DFT results

| Compound | Space group | Case | Method | Remark | Result |
|---|---|---|---|---|---|
| Ir(111)-(2×2) with 0.25 ML of O in fcc sites | - | N atom (bonded to 3 F, and to Ir of the surface) of intact adsorbed NF3, at a coverage of 0.98/nm² | r2SCAN on r2SCAN+rVV10 geometries | at best metastable, as a reacted form is lower | Bader charge of N (ground state) 0.76 e; Bader charge of N (with the core hole, counting its charge) 0.34 e; adsorbate's gain of Bader electrons with the core hole (which overstates the charge transfer) 0.99 |
| α-cristobalite SiO$_2$(101) with 4.9 Q³ silanols/nm² | - | C atom (in C10H29N4Ta; bonded to 3 H and N; one of 6 alike) of reacted Ta(NtBu)(NMe2)3 (turned into C10H29N4Ta (with H2 from the slab, on O)), at a coverage of 0.61/nm² | r2SCAN on r2SCAN+rVV10 geometries | other products may be lower | Bader charge of C (ground state) 0.37 e; Bader charge of C (with the core hole, counting its charge) -0.76 e; adsorbate's gain of Bader electrons with the core hole (which overstates the charge transfer) 0.10; range of the initial-state C 1s shifts over the like atoms (highest less lowest) 0.57 eV |
| overall ALD reaction Ru(PF$_3$)$_5$(g) + 15 H$_2$(g) → Ru(s) + 5 PH$_3$(g) + 15 HF(g) | - | - | optB88-vdW//rev-vdW-DF2 | this method missed its lab check, putting depositions too far uphill | electronic reaction energy 10.01 eV; reaction free energy with each gas at 1 bar (200 °C) 6.57 eV; reaction free energy with each gas at 1 bar (300 °C) 5.65 eV; reaction free energy with each gas at 1 bar (400 °C) 4.77 eV |
| Pt | Fm-3m | substitutional S on the Pt site at the (111) intrinsic stacking fault | PBEsol on r2SCAN geometries | not checked against measurements; a lower structure may be missing; may be too low, as whole planes slid | segregation energy (on the site nearest the fault plane, negative if bound) -0.588 eV |
| gaseous P2H4 | - | name: diphosphane | ωB97M-V//ωB97X-D3(BJ) | not checked against measurements | adiabatic ionization energy 8.80 eV |
| a-InGaZnO (In:Ga:Zn = 1:1:4) | - | O atom (bonded to 1 Ga and 2 Zn; 3.46 Å from the defect) at an O vacancy holding one H (charge -1; as H on metal; the missing O was bonded to 1 In and 3 Zn; nearest metals Zn at 1.6 Å, Zn at 1.8 Å, In at 2.0 Å, Zn at 2.1 Å and Zn at 3.5 Å) | HSE06 on r2SCAN geometries | such values missed their lab check; a learned potential made the glass; it may ionize in a larger cell; metals trap two of the electrons, and in HSE06 such forms are almost never as stable as charge +1 | quadrupole coupling C_Q of ¹⁷O 5.19 MHz |
| Si-I | - | $\mathrm{S_{Si}}$–$\mathrm{v_{Si}}$, charge +1, spin 1/2, about Cs symmetry, nucleus: Si with 4 Si at 2.35 to 2.36 Å, 5.89 Å from the atom with the most spin | PBEsol on HSE06 geometries | the isotropic part lacks core polarization | isotropic ²⁹Si hyperfine coupling a -13.2 MHz; axial ²⁹Si hyperfine coupling b (A∥ = a + 2b) -1.58 MHz |
| an N dangling bond (backed by three Ga) near the interface of Al2SiO5 on GaN(0001) | - | 1.2 Å into the GaN from interface 2, the N face, (000-1), of GaN against Al2SiO5 | TASK | one site in one model; the same calculation in HSE06 failed its lab check on Si and SiC | transition level above valence band of GaN (+1/0) 0.20 eV; transition level above valence band of GaN (0/-1) 1.12 eV |
| wz-Al$_{0.75}$Sc$_{0.25}$N with a cation-site Y concentration of 16.7% | - | single-domain (0001) epitaxial film, -1% biaxial strain, alloy modeled by one Al$_{28}$Sc$_{12}$Y$_8$N$_{48}$ SQS | r2SCAN+rVV10 | - | clamped-ion piezoelectric constant e33 -0.57 C/m²; internal-strain part of the piezoelectric constant e33 2.84 C/m²; clamped-ion elastic constant C33 348 GPa |
| freestanding HfO$_2$ membrane with (111) faces and 4 cation layers, derived from the polar oIII polymorph (Pca2_1) | - | polar axis ∥ c, adsorbate-free | r2SCAN on r2SCAN+rVV10 geometries | not checked against measurements | energy of the crystal that it was cut from relative to the bulk monoclinic (P21/c) phase 61.7 meV per cation; vacuum level at the polarization's positive face minus that at its negative face -1.77 eV |
| a-Si$_3$N$_4$ with 4.3 NH$_2$/nm² and 4.3 NH/nm² | - | reaction N-[C4H8O]* + Hf(NEtMe)4 → N-Hf(NEtMe)3* + [C4H8O]NEtMe* (Hf(NEtMe)4 = tetrakis(ethylmethylamido)hafnium) at a full inhibitor layer of butanal (bound by butanal → C4H8O*; 0.9 per nm²), supercell area 1.16 nm², p$_{gas}$ = 10 Pa | transition-state theory on rev-vdW-DF2//r2SCAN+rVV10 | not checked against measurements; an unconfirmed saddle; crowded by its periodic images; its edge-sharing tetrahedra may be unusually reactive; one patch of a glass that a learned potential made; the slab has a lower form; with estimated vibrations | log10 of the rate constant of the reaction from the adsorbed state in s⁻¹ (250 °C) -13.9 |
| the aqueous equilibrium [Cu(H2O)6]²⁺ + H2P2O7²⁻ ⇌ [Cu(H2P2O7)(H2O)5] + H2O | - | ligand, in any protonation state: pyrophosphate | ωB97M-V/SMD//B3LYP-D4 with 12 explicit outer waters | this method missed its lab check; the method's mean absolute error on like measurements is 1.8 log units | log10 of the binding constant at 25 °C 4.0; standard Gibbs energy of reaction at 25 °C -22.9 kJ/mol |